DFT results

According to HISS, TlInF6 (R-3) has a calculated lowest direct band-gap energy E_dir of 5.590 eV.
According to HSE12, Ga4NP2As (No. 8) (uniaxially strained by -1.5% along [001]) has a calculated lowest direct band-gap energy E_dir of 0.819 eV.